crystal  system  method  remark  log10 of the reverse rate constant in s⁻¹ (250 °C)
bare W(110) slab  reaction Mo(PhEt)2 → C16H19Mo* + H* (by C-H scission; Mo(PhEt)2 = bis(ethylbenzene)molybdenum), in-plane cell area 1.13 nm², pressure of the gas 10 Pa  transition-state theory on rev-vdW-DF2//r²SCAN+rVV10  this method missed its lab check on sticking probabilities; a lower, reacted state exists; crowded by its periodic images  4.9